Q: What does rev-vdW-DF2//r2SCAN+rVV10 give for the reaction C (adatom) + As (top layer) → C (top layer) + As (adatom) (incorporation of an adatom) on otherwise bare Si(001)-2×1 surface with a full top layer of As atoms (2.36 nm² cell) (remark: not checked against measurements)?
A: The incorporation energy (negative if favourable) is -0.69 eV.

Task: estimate the r2SCAN ΔSCF on r2SCAN+rVV10 geometries result for a Ge atom (in Cl3Ge; bonded to 3 Cl, and to Ni of the surface) of reacted GeCl4 (split into Cl3Ge (on Al and Ni) and Cl (on Al and Ni)) on bare (110) face of NiAl (coverage 1.08 per nm²) (remark: its lab check passed, but had no case like this; a 3p hole stands in for the 3d one; other products may be lower).
Answer: EB(Ge 3d5/2) (EF = 0, calibrated to one experimental line) 30.55 eV

Q: What does scalar-relativistic r2SCAN give for an isolated pair of neutral Sc and Pb atoms (lowest electronic state found, spin-unrestricted)?
A: The N↑ − N↓ at 2.2 Å separation is 1.

Q: What does r2SCAN+rVV10//rev-vdW-DF2 give for the reaction Ta((CH3)3CN)(N(CH3)2)2(NH3)* → Ta((CH3)3CN)(N(CH3)2)2(NH2)* + H* on N-terminated ε-TaN(10-11) (remark: this method puts whole depositions too far uphill)?
A: The energy change of the surface reaction, each species adsorbed on its own is -1.19 eV.

Task: estimate the TASK on r2SCAN geometries result for Ti-substituted InGaZnO4 (R3m, 11.1% of the Zn sublattice, 1.4×10²¹ cm⁻³) (crystal with Ga and Zn in separate layers, periodic array of neutral dopants, at the undoped r2SCAN lattice, no spin-orbit coupling) (remark: not checked against measurements).
Answer: CBM weight on Ti 0.5 % and CBM spin splitting (minority − majority) 0.029 eV

Task: estimate the scalar-relativistic LDA result for an isolated system of one neutral strontium atom and one neutral molybdenum atom (lowest electronic state found, relative to the separate atoms) (remark: not checked against measurements).
Answer: E_int at R = 1.4 Å 32.46 eV, E_int at R = 1.5 Å 20.11 eV, E_int at R = 1.6 Å 12.10 eV, E_int at R = 1.8 Å 3.830 eV, E_int at R = 2 Å 1.004 eV and E_int at R = 2.2 Å 0.116 eV

Q: What does RPBE-D3//r2SCAN+rVV10 give for HCl adsorbed on bare anatase TiO2(101) (coverage 0.86 per nm², intact) (remark: not checked against measurements)?
A: The electronic adsorption energy ΔE_ads, exothermic negative is -0.44 eV.

Task: estimate the r2SCAN+rVV10 result for the reaction Cl* + H* → HCl(g) (recombinative desorption) with one atom from each of two neighbouring top atoms that aren't dimerised (GeH-Cl and GeH-H) on otherwise H-saturated Ge(001)(2×1) (2.56 nm² cell).
Answer: d(Cl–H) at the TS (bond formed) 1.46 angstrom, TS bond length of the Ge–H bond that is cleaved 1.94 angstrom, TS bond length of the Ge–Cl bond that is cleaved 2.85 angstrom and lower bound on the TS imaginary frequency 421 cm⁻¹

Task: estimate the RPBE//rev-vdW-DF2 result for the elementary step N2H4* → NH2NH* + H* over Ru(0001) in the presence of 1.3 adsorbed PhEt molecules per nm² (1.59 nm² cell, PhEt: ethylbenzene).
Answer: activation barrier relative to the adsorbed reactant 1.07 eV and transition-state energy relative to the separately adsorbed products 1.73 eV

Q: What does PBE0-D3(BJ)//ωB97X-D3(BJ) give for the gas-phase dissociative electron attachment e⁻ + V(O)Me2 → VMe2 + O⁻ (remark: not checked against measurements)?
A: The thermochemical reaction threshold ΔE(0 K) is 4.86 eV.

Task: estimate the rev-vdW-DF2//r2SCAN+rVV10 result for the reaction [C2H3O2]* + MoCl5 → Cl* + [C2H3O2]MoCl4* at a full inhibitor layer of acetic acid (bound by AcOH → C2H3O2* + ½ H2; 7.2 per nm²), less one molecule per cell, on bare Pt(111) (1.67 nm² cell) (remark: not checked against measurements).
Answer: transition-state energy relative to the separated reactants -0.31 eV

Q: What does RPBE//r2SCAN+rVV10 give for the etch step HBr(g) → Br (on 2 Zn) + H (on 1 O) (HBr splitting its H-Br bond, starting over In and O) on bare a-InGaZnO4 (1.16 nm² cell) (remark: not checked against measurements; one patch of a glass that a learned potential made)?
A: The energy of the product relative to the separated reactants is -1.98 eV.

Task: estimate the r2SCAN-D4//PBE0-D3(BJ) result for the gas-phase reaction BH2(NMe2) → BH3 + MeN=CH2 (remark: not checked against measurements).
Answer: reaction enthalpy at 298 K 266.4 kJ/mol

Q: What does r2SCAN+rVV10//rev-vdW-DF2 give for solid Cu(C7H10F6NO2)2 (C7H10F6NO2 has SMILES COCCNCC([O-])(C(F)(F)F)C(F)(F)F) (molecular crystal, space group P-1, 3 formula units per primitive cell) (remark: the same calculation in rev-vdW-DF2 missed its lab check on differences between like compounds)?
A: The static-lattice sublimation energy is 178.9 kJ/mol and the enthalpy of sublimation at 298 K is 173.5 kJ/mol.

Q: What does PBE0-D3(BJ)//ωB97X-D3(BJ) give for the gas-phase dissociation BCl(OiPr) → BCl + OiPr (remark: not checked against measurements)?
A: The bond strength (BDE, 0 K) is 4.38 eV.

Task: estimate the RPBE//rev-vdW-DF2 result for Al/Rh-terminated RhAl(110) with adsorbed CH3CC (remark: the same calculation in rev-vdW-DF2 missed its lab check).
Answer: formation energy relative to CH4(g) and H2(g) 4.40 eV

Task: estimate the PBE0-D3(BJ)//ωB97X-D3(BJ) result for the gas-phase reaction Mo(CO)5 + SiF(OH)(OSiH3)2 → MoH(OSiF(OSiH3)2)(CO)5 (second reactant: a molecular model of a silanol beside a fluoride; surface modeled: silica) (remark: not checked against measurements; the product's new H bridges the metal and a ligand's carbon).
Answer: enthalpy of reaction at 298 K 20.5 kJ/mol

Task: estimate the HSEsol result for substitutional calcium on the gallium site (CaGa) in gallium nitride (GaN) (in its lowest form at each charge) (remark: not checked against measurements).
Answer: trap level Et − Ev (0/-) 0.47 eV, pressure coefficient of the (0/-1) transition level relative to the valence band maximum 0 meV/GPa and d(EC − ET)/dp, 0/-1 level 37 meV/GPa
In experiments on GaN (P63mc), the defect level above the valence band is 169 meV, or 0.169 eV (for Ca, acceptor, ion-implanted, approximate).

Task: estimate the LAK on r2SCAN geometries result for an O atom (bonded to 2 Ga and 1 Zn at 1.78 to 2.16 Å) in amorphous In-Ga-Zn oxide (In:Ga:Zn = 1:3:6) (defect-free, quenched sample 2) (remark: such values missed their lab check; a learned potential made the glass; the sign means little, as η is near 1).
Answer: NQCC C_Q for ¹⁷O 4.41 MHz

Task: estimate the RPBE//rev-vdW-DF2 result for Si2H6 adsorbed on Si-terminated tetragonal MoSi2(112) precovered with 4.0 N(CH3)2 per nm² (1.24 nm² cell) (remark: the same calculation in rev-vdW-DF2 missed its lab check on clean surfaces).
Answer: adsorbate binding energy (negative = attractive) 0.23 eV and change in adsorption energy relative to the clean surface (positive = weaker binding) 0.02 eV

Task: estimate the r2SCAN-D4//ωB97X-D3(BJ) result for the gas-phase dissociation Sn(NEtMe)3 → Sn(NEtMe)2 + NEtMe (remark: not checked against measurements).
Answer: bond strength (BDE, 0 K) 0.76 eV

Task: estimate the rev-vdW-DF2//r2SCAN+rVV10 result for the reaction H* + H* → H2(g) (recombinative desorption) at two neighbouring atoms of a step's edge (C-H and C-H) on hydrogen-terminated 4H-SiC (0001) with bilayer-height steps (2.62 nm² cell) (remark: not checked against measurements).
Answer: net reaction energy to the desorbed, separated products 4.21 eV

Q: What does r2SCAN give for H at the Σ11 (113)[1-10] symmetric tilt grain boundary of fcc Rh (one solute atom per 0.84 nm²) (remark: only its sign was checked against measurements)?
A: The Δ(2γ_int) per solute atom in the Rice-Wang model, solute in the as-cleaved position (negative = embrittling) is -0.74 eV and the Δ(2γ_int), solute left at its as-cleaved site is -0.14 J m⁻².

Task: estimate the RPBE//rev-vdW-DF2 result for cleavage of hydrogen from surface-bound SiH2Br2, with SiHBr2 and H both staying adsorbed, on NbSi2(10-12) terminated by silicon (remark: it probably has a faster way to split).
Answer: activation barrier relative to the adsorbed reactant 0.02 eV and transition-state energy referenced to the vapour-phase reactant -0.06 eV